Computed values

Compound & Space group & Case & Method & Volume change [%] \\
\hline
tetragonal CaPbTi₂O₆ & P4/mmm & 8 GPa & PBEsol & -3.789 \\
hexagonal Ti₂InN & P6₃/mmc & 12 GPa & PBEsol & -6.562 \\
AlB2-type TaB2 & P6/mmm & at 4 GPa & PBE & -1.287 \\
hexagonal ordered FeS₀.₅Se₀.₅ & P6̄m2 & 6 GPa & PBEsol & -3.014 \\
hexagonal Au₆CSi₂ & P6̄2m & 4 GPa & PBEsol & -4.216 \\
trigonal In₄AlBN₆ & P3m1 & 8 GPa & PBEsol & -4.704 \\
rhombohedral GaAlNSb & R3m & 8 GPa & PBE+D3(BJ) & -9.081 \\
AgCu2Al & R-3m & at 16 GPa & PBE & -9.683 \\
trigonal AuSbAsCl & P3m1 & 4 GPa & PBE+D3(BJ) & -6.678 \\
tetragonal GeSi₅ & I4̄m2 & 4 GPa & PBEsol & -3.999 \\
ZrTiO4 & P-4m2 & at 8 GPa & PBEsol & -3.967 \\
tetragonal ordered W₀.₇₅Mo₀.₂₅O₃ & I4mm & 6 GPa & PBEsol & -3.177 \\
tetragonal InSb & P4/mmm & 1.5 GPa & PBEsol & -2.733 \\
trigonal ReWS₂Se₂ & P3m1 & 6 GPa & PBE+D3(BJ) & -7.769 \\
rhombohedral GeSb₂Se₂Te₂ & R3̄m & 4 GPa & PBEsol & -5.896 \\
trigonal NaPSeTe & P3m1 & 1.5 GPa & PBEsol & -4.644 \\
tetragonal CuO & P4₂/mmc & 2 GPa & PBE & -1.406 \\
tetragonal La₂MoSbSe₂ & P4̄m2 & 2 GPa & PBE & -2.787 \\
hexagonal Sr₃CrN₃ & P6₃/m & 2.5 GPa & PBE & -4.416 \\
trigonal In₂PN & P3m1 & 1 GPa & PBE & -1.259 \\
hexagonal SiSbAsO₇ & P6₃ & 10 GPa & PBE & -12.21 \\
TiNbO4 & P-4m2 & at 1.5 GPa & PBEsol & -0.881 \\
hexagonal NbSiC₂ & P6₃mc & 5 GPa & PBEsol & -2.357 \\
trigonal FeWS₃Se & P3m1 & 0.5 GPa & rev-vdW-DF2 & -1.064 \\